First-principles data

According to PBEsol, TiSi<sub>4</sub>C<sub>5</sub> (space group R3m) has a conduction-band effective mass of 0.52 m_e.
According to MGGAC, ordered NaTaSe<sub>1.5</sub>S<sub>0.5</sub> (space group P3m1) (-2% equibiaxial strain in (0001)) has a conduction-band effective mass of 0.47 m_e.
According to r2SCAN, BaSc<sub>2</sub>Al<sub>2</sub>O<sub>7</sub> (space group P6<sub>3</sub>/m) (at p = 4.5 GPa) (remark: doubtful) has a conduction-band effective mass of 2.53 m_e.
At the AM05 level, Ca<sub>3</sub>ZrTi<sub>2</sub>O<sub>9</sub> (space group P-3m1) shows a conduction-band effective mass of 0.59 m_e.
According to LMBJ, ScBiO4 (space group Cmmm) (at 4 GPa) has a conduction-band effective mass of 0.37 m_e.
At the SCAN level, CrFCl<sub>2</sub> (space group Immm) (+2% equibiaxial strain in (001)) (remark: doubtful) shows a conduction-band effective mass of 1.22 m_e.
According to HISS, CsHS (space group P21/m) (on the lattice of CsHSe) has a conduction-band effective mass of 0.41 m_e.
According to LDA, Ca<sub>2</sub>Al<sub>2</sub>Te<sub>5</sub> (space group P-3m1) has a conduction-band effective mass of 0.15 m_e.
At the HSE06 level, scandium phosphate (space group P6<sub>2</sub>22) shows a conduction-band effective mass of 0.65 m_e.
At the HSE06 level, In<sub>2</sub>Al<sub>4</sub>As<sub>5</sub>Sb (space group P3m1) ((0001) in-plane biaxial strain of +1%, no out-of-plane cell relaxation) shows a conduction-band effective mass of 0.10 m_e.
According to r2SCAN+rVV10, beta-krypton difluoride (at p = 8 GPa) has a conduction-band effective mass of 0.75 m_e.
According to rVV10, GeBrF<sub>3</sub> (space group Cmc2<sub>1</sub>) (at p = 3 GPa) has a conduction-band effective mass of 0.45 m_e.